formula & space group & case & lab value & method & remark & result \\
\hline
AlGaInN3 & Cm, #8 & - & - & PBEsol & - & directionally averaged hole effective mass (harmonic mean) 0.435 m_0 \\
TiO2 & P6222 & - & TiO2 (anatase, I41/amd): hole mass = 0.8 m_e & PBEsol & doubtful & directionally averaged hole effective mass (harmonic mean) 1.628 m_0 \\
Al4TeSe2S & P3m1, #156 & - & - & PBE+D3(BJ) & - & directionally averaged hole effective mass (harmonic mean) 0.309 m_0; polycrystalline shear modulus in the Voigt-Reuss-Hill approximation 18.54 GPa; Young's modulus E in the Hill approximation 46.23 GPa; C11 90.15 GPa; C12 23.72 GPa \\
Ba3ZnP2S & P4/mmm & - & - & r2SCAN & - & directionally averaged hole effective mass (harmonic mean) 0.389 m_0 \\
PbCs2O3 & Cmcm, #63 & - & - & PBEsol & doubtful & directionally averaged hole effective mass (harmonic mean) 2.584 m_0 \\
MoWSe4 & P-6m2, #187 & - & - & PBE+D3(BJ) & - & directionally averaged hole effective mass (harmonic mean) 0.878 m_0 \\
MgCdZnO3 & P3m1 & - & - & PBEsol & doubtful & directionally averaged hole effective mass (harmonic mean) 1.065 m_0 \\
MoCrO6 & - & 2D sheet & - & PBEsol & - & directionally averaged hole effective mass (harmonic mean) 1.171 m_0 \\
Ag2K2SeTe & P4mm, #99 & - & - & mBJ & - & directionally averaged hole effective mass (harmonic mean) 0.689 m_0 \\
Ga3InSe3S & P3m1, #156 & +2.4% biaxial strain parallel to (0001) & - & PBE+D3(BJ) & - & directionally averaged hole effective mass (harmonic mean) 0.130 m_0; total energy per atom referenced to zero strain 8.870 meV atom⁻¹; mean in-plane stress (negative in compression) 2.272 GPa \\
Ag2PbGeSe4 & I-4 & - & - & PBE & - & directionally averaged hole effective mass (harmonic mean) 0.623 m_0 \\
AlLiF4 & Cmmm, #65 & - & - & PBEsol & - & directionally averaged hole effective mass (harmonic mean) 3.204 m_0 \\
SnSi4Ge5 & I-4, #82 & -0.5% [001] uniaxial strain & - & AM05 & - & directionally averaged hole effective mass (harmonic mean) 0.127 m_0 \\
LiAgP2S6 & C2 & -1.5% biaxial strain in the (010) plane, other dimensions held & - & PW91 & - & directionally averaged hole effective mass (harmonic mean) 0.961 m_0 \\
Al3ScZn2O8 & Cm, #8 & - & - & r2SCAN+rVV10 & doubtful & directionally averaged hole effective mass (harmonic mean) 2.126 m_0 \\
TiHf2SiO8 & I-4m2, #119 & - & - & PBE+U & - & directionally averaged hole effective mass (harmonic mean) 4.870 m_0 \\
NbTaAl2O8 & Cm, #8 & +3.6% biaxial strain parallel to (001) & - & r2SCAN+D3(BJ)-ATM & doubtful & directionally averaged hole effective mass (harmonic mean) 3.727 m_0 \\
ScVAs2Cl2 & Pm & - & - & PBE+D3(BJ) & doubtful & directionally averaged hole effective mass (harmonic mean) 1.610 m_0 \\
cubic LaAlO3 & Pm-3m & +3% uniaxial strain along [110] & - & PBE+D4 & - & directionally averaged hole effective mass (harmonic mean) 0.925 m_0; total energy per atom referenced to zero strain 9.625 meV atom⁻¹; uniaxial stress (+ tensile, − compressive) 9.573 GPa \\
BiKO2 & P4mm, #99 & - & - & revPBE+D3(BJ) & doubtful & directionally averaged hole effective mass (harmonic mean) 1.420 m_0 \\
GeSe & - & sheet & - & LDA & - & directionally averaged hole effective mass (harmonic mean) 0.117 m_0 \\
TiHfSr2O6 & Amm2, #38 & +2% biaxial strain parallel to (001) & - & LDA & - & directionally averaged hole effective mass (harmonic mean) 1.481 m_0 \\
SnSi7C8 & P3m1, #156 & - & - & r2SCAN & - & directionally averaged hole effective mass (harmonic mean) 0.608 m_0 \\
AlGa2YN4 & Pm, #6 & - & - & PBE & - & directionally averaged hole effective mass (harmonic mean) 1.751 m_0 \\
Al3B5N8 & Pm, #6 & at p = 2 GPa & - & PBE+D3(BJ) & doubtful & directionally averaged hole effective mass (harmonic mean) 1.131 m_0 \\
Hf2PbSrO6 & I-42m, #121 & - & - & r2SCAN & doubtful & directionally averaged hole effective mass (harmonic mean) 1.753 m_0 \\
Al2BiLaO6 & I-42m, #121 & +1.5% [100] uniaxial strain, lateral dimensions fixed & - & LDA & doubtful & directionally averaged hole effective mass (harmonic mean) 1.494 m_0 \\
SiGe5N8 & Pm, #6 & -1.5% [010] uniaxial strain & - & LDA & doubtful & directionally averaged hole effective mass (harmonic mean) 3.522 m_0 \\
Sn3SiO8 & R-3, #148 & - & - & SCAN & doubtful & directionally averaged hole effective mass (harmonic mean) 2.077 m_0 \\
Al2GaIn3N6 & P3m1, #156 & +1.2% biaxial strain parallel to (11-20) & - & PBEsol & - & directionally averaged hole effective mass (harmonic mean) 0.267 m_0; total energy per atom referenced to zero strain 3.434 meV atom⁻¹; mean in-plane stress (negative in compression) 3.635 GPa \\
ZnCd3Se3Te & P3m1, #156 & - & - & PBEsol & - & directionally averaged hole effective mass (harmonic mean) 0.176 m_0; polycrystalline shear modulus in the Voigt-Reuss-Hill approximation 16.60 GPa; Young's modulus E in the Hill approximation 44.97 GPa; C11 74.96 GPa; C12 42.32 GPa \\
GeSi4 & R3m & - & - & SCAN & - & directionally averaged hole effective mass (harmonic mean) 0.202 m_0 \\